TiAl2 (space group I41/amd), (001) surface by r²SCAN -> WF 4.3 eV
KY2ThSb2Te2 (space group No. 194) by r2SCAN+rVV10 -> volumetric mass density 5.99 g/cm³, decomposition energy (negative if stable) 18 meV per atom, cohesion energy 4.76 eV/atom, density of states at the Fermi level 0.23 per eV per atom
MnN (space group P4/mmm) by r²SCAN -> magnetic moment 0.1 μB per atom
CrNbSe5 (space group P21/m), (100) surface by r2SCAN+rVV10 -> surface formation energy 0.2 J/m2
B2 PdAl (space group No. 221), neutral Va_Pd by r2SCAN with the RPA's correction -> V_Pd formation energy (RPA-corrected) 1.66 eV
stannite Cu2CdSiTe4 by HSEsol -> ΔHf -0.3 eV/atom
IrVO4 (space group No. 65), (010)-oriented surface by r²SCAN -> surface formation energy 1.0 J/m2
TiSn2O4 (space group No. 135) by r2SCAN+rVV10 -> electron self-trapping energy 0.29 eV, self-trapped electron level depth 0.92 eV
SrV3O9 (space group C2221) by r²SCAN -> mean atomic volume 17 Å³/atom
garnet-type Ca3In2Si3O12 by HSE06 -> theoretical band gap 5.7 eV
La2ReO5 (space group No. 87) by HSE06 -> theoretical smallest valence-to-conduction band separation at the same k-point 2.13 eV
Cr2GeO6 (space group Pnma) by r²SCAN -> modulus of rigidity 88 GPa, modulus of elasticity in tension 216 GPa
defect chalcopyrite CdAl2Se4 (space group I-4), neutral Cd vacancy, Cd-rich by r²SCAN -> ΔEf 3.8 eV
Ca2V3O8 (space group No. 12), (111)-oriented surface by r²SCAN -> surface formation energy 0.8 J/m2
Sr2MgN2 (space group No. 139) by r2SCAN+rVV10 -> mean atomic volume 20 Å³/atom
Mg5Ga2Se8 (space group P2) by derived from HSE06, and from the study of doping limits (r2SCAN, against HSE06's band edges) -> energy difference between the n-type and p-type doping limits 1.10 eV
FeCo4Ga (space group No. 12) by r²SCAN -> modulus of rigidity 86 GPa, modulus of elasticity in tension 223 GPa
LiN4 (space group No. 141) by r2SCAN+rVV10 -> mean atomic volume 12 Å³/atom
Ag3ReO4Te (space group No. 198) by r²SCAN -> ΔHf -0.9 eV/atom
LiBC7 (space group No. 47) by r²SCAN -> mean atomic volume 9 Å³/atom
Tb2MgZrO6 (space group No. 14) by r2SCANh -> ΔHf -3.7 eV/atom
KIrTe3 (space group No. 11), (100)-oriented surface by r2SCAN+rVV10 -> surface formation energy 0.4 J/m2
MgTa2O4 (space group Pnnm) by r²SCAN -> volumetric mass density 9.63 g/cm³, cohesion energy 6.86 eV/atom
Bi2Mo3O12 (space group No. 81) by r2SCAN+rVV10 -> volumetric mass density 6.19 g/cm³, decomposition energy (negative if stable) 43 meV per atom, cohesion energy 5.25 eV/atom; vs observed: Bi2Mo3O12 (tetragonal): density 6.07 g/cm³ (298 K)